Computed values

Formula & Case & Method & Remark & Result \\
\hline
a-Si$_2$N$_2$O slab carrying 1.7 NH$_2$, 3.4 OH and 3.4 NH per nm² of surface & etch step (*N)(*O)2Si(NH2) + HF(g) + HF(g) → (*N)(*O)SiF(NH2) + *OH + HF(g) (HF breaking the Si-O back bond, with a second HF as the proton's relay), at the Si that starts bonded to O at 1.63, O at 1.64, N at 1.71 and N at 1.72 Å, whose 1.63 Å bond breaks, 1.18 nm² cell & RPBE//r2SCAN+rVV10 & not checked against measurements; one patch of a glass that a learned potential made; one site of one small amorphous model; the surface is metastable, as it has a lower form & pre-reaction coadsorption energy of the two molecules (negative values indicate binding) -1.01 eV; energy of reaction for the most favourable site examined, with reactants and products at infinite separation -0.09 eV \\
β-Si$_3$N$_4$(0001) with OH and NH coverages of 6.0 and 6.0 nm⁻² & etch step (*N)2(*NH)Si(OH) + H2O(g) + H2O(g) → (*N)2Si(OH)2···*NH2 + H2O(g) (H2O adding across the Si-N back bond (to *NH), with a second H2O as the proton's relay), 1.50 nm² cell & r2SCAN+rVV10 & not checked against measurements; the surface is metastable, as it has a lower form & pre-reaction coadsorption energy of the two molecules (negative values indicate binding) -1.33 eV; reaction energy ΔE$_r$ (free reactants → free products) 1.00 eV; energy of reaction for the most favourable site examined, with reactants and products at infinite separation 0.89 eV; reaction energy before product desorption (relative to isolated reactants) 0.36 eV; desorption energy E$_{des}$ of the volatile product 0.65 eV \\
(101)-oriented α-cristobalite SiO$_2$ with 4.9 single surface silanol groups per square nanometer & etch step (*O)3SiF + HCl(g) + H2O(g) → (*O)2SiClF + *OH + H2O(g) (HCl breaking the Si-O back bond, with H2O as the proton's relay), 1.63 nm² cell & RPBE//r2SCAN+rVV10 & not checked against measurements; a proton is already shared or passed in the adsorbed state & pre-reaction coadsorption energy of the two molecules (negative values indicate binding) -0.44 eV \\